{"formula": "Hg2SeTe5Zn4", "sg": "P3m1", "xc": "r2SCAN meta-GGA", "bulk modulus [GPa]": 47}
{"formula": "C4MoSi3", "sg": "Fmm2", "case": "chemically ordered, Amm2", "xc": "MACE-MPA-0 (machine-learned potential)", "bulk modulus [GPa]": 165}
{"formula": "Be2Mg5S4Se3", "sg": "R3m", "xc": "PET-MAD-S 1.6+D3(BJ) (machine-learned potential)", "bulk modulus [GPa]": 59}
{"formula": "Ta2TiW5", "sg": "Pm", "xc": "EAM (force field)", "bulk modulus [GPa]": 238}